Calculated properties

TiN [Fm-3m], interstitial He, most stable site, He next to 4 N and 4 Ti; r²SCAN; shortest He-N distance: 1.94 Å; shortest He-Ti distance: 1.96 Å; distance of He from the nearest ideal N site: 1.84 Å